Calculated properties

gallium zinc oxide (amorphous, 1 Ga per 5 Zn), Zn atom (neighbours O at 1.89, 1.93, 1.94 and 2.02 Å; nearest metal Ga at 2.95 Å; 3.18 Å from the defect) at an O vacancy (charge +1; the missing O was bonded to 2 Ga and 1 Zn; nearest metals Ga at 1.4 Å, Ga at 1.7 Å, Zn at 2.6 Å, Zn at 3.1 Å and Zn at 3.2 Å) by HSE06 on r2SCAN geometries (remark: not checked against measurements; a learned potential made the glass; the structure isn't a minimum in HSE06; the isotropic part lacks core polarization; this form is never the stable one in HSE06) => ⁶⁷Zn isotropic hf coupling -4.4 MHz, ⁶⁷Zn hyperfine tensor eigenvalue closest to zero -4.2 MHz, ⁶⁷Zn hyperfine tensor eigenvalue of second-largest magnitude -4.4 MHz, largest-magnitude ⁶⁷Zn A-tensor principal component -4.5 MHz
low-density a-InGaZnO4 (ρ = 5.24 g/cm³), Zn atom (neighbours O at 1.96, 1.98 and 2.03 Å; nearest metal Ga at 2.77 Å; 1.81 Å from the defect) at an O vacancy (charge +1; the missing O was bonded to 1 Ga and 2 Zn; nearest metals Ga at 1.5 Å, Zn at 1.8 Å, Zn at 2.1 Å, Zn at 3.4 Å and Ga at 3.6 Å) by LAK on r2SCAN geometries (remark: not checked against measurements; a learned potential made the glass; the isotropic part lacks core polarization; this form is never the stable one in HSE06) => ⁶⁷Zn isotropic hf coupling 322 MHz, ⁶⁷Zn hyperfine tensor eigenvalue closest to zero 311 MHz, ⁶⁷Zn hyperfine tensor eigenvalue of second-largest magnitude 312 MHz, largest-magnitude ⁶⁷Zn A-tensor principal component 343 MHz